We ran r²SCAN on Mg<sub>17</sub>Al<sub>11</sub>Si (Cm, no. 8) and found that its net magnetization is 0.0 μB per atom.

When Sc<sub>2</sub>Si<sub>3</sub>O<sub>9</sub> (P6<sub>3</sub>/mcm, no. 193) is calculated with r²SCAN, the net magnetization is 0.0 μB per atom.

When PrHgTl (P-62m) is calculated with r²SCAN (remark: 4f moments left out), the net magnetization is 0.0 μB per atom.

We ran r²SCAN on V<sub>6</sub>SiC<sub>4</sub> (P6<sub>3</sub>/mmc, no. 194) and found that its net magnetization is 0.0 μB per atom.

When Y3AsS2 (P-3m1) is calculated with r²SCAN, the net magnetization is 0.0 μB per atom.

When La<sub>2</sub>ZnGaC<sub>2</sub> (Cm, no. 8) is calculated with r²SCAN, the net magnetization is 0.0 μB per atom.

When NiC2O4 (P21/c) is calculated with r2SCAN+U, the net magnetization is 0.0 μB per atom.

We ran r²SCAN on Wadsley–Roth Nb<sub>9</sub>VO<sub>25</sub> and found that its net magnetization is 0.0 μB per atom.

When Zr<sub>2</sub>GeAs<sub>3</sub> (P-4m2, no. 115) is calculated with r²SCAN, the net magnetization is 0.0 μB per atom.

We ran r²SCAN on Y<sub>4</sub>Rh<sub>7</sub>As<sub>6</sub> (Im-3m, no. 229) and found that its net magnetization is 0.0 μB per atom.

When SrSn(PO<sub>4</sub>)<sub>2</sub> (C2/c, no. 15) is calculated with HSE06, the net magnetization is 0.0 μB per atom.

When ordered RbSe<sub>0.5</sub>S<sub>0.5</sub> (P31m, no. 157) is calculated with r2SCAN+rVV10, the net magnetization is 0.0 μB per atom.

When AuBe5-type ZrNi<sub>5</sub> is calculated with r²SCAN, the net magnetization is 0.3 μB per atom.

When Hf<sub>2</sub>NiSi<sub>2</sub> (C2/m, no. 12) is calculated with r²SCAN, the net magnetization is 0.0 μB per atom.

We ran HSE06 on SrGa<sub>2</sub>Te<sub>2</sub>Se<sub>2</sub> (Fddd, no. 70) and found that its net magnetization is 0.0 μB per atom.

We ran r2SCAN+rVV10 on Au5Pb (F-43m) and found that its net magnetization is 0.0 μB per atom.